Simulation summary

kyawthuite (BiSbO4)
functional: hybrid DFT (HSE06)
lattice thermal conductivity in its best direction at 300 K by the Boltzmann equation in HSE06: 10.61 W/(m K)

ordered Sc3.5In1.5N in I4/mmm, temperature: 300
functional: hybrid DFT (HSE06)
remark: without scattering by electrons; metallic, and in good metals electrons carry most of the heat; the lattice part leaves out scattering by electrons, so may be too high
lattice thermal conductivity in its best direction at 300 K by the Boltzmann equation in HSE06: 12.05 W/(m K)
mean lattice thermal conductivity with one isotope of each element at 300 K by the Boltzmann equation in HSE06: 9.04 W/(m K)
lattice thermal conductivity along a at 300 K by the Boltzmann equation in HSE06: 12.05 W/(m K)
lattice thermal conductivity along b at 300 K by the Boltzmann equation in HSE06: 12.05 W/(m K)
lattice thermal conductivity along c at 300 K by the Boltzmann equation in HSE06: 2.95 W/(m K)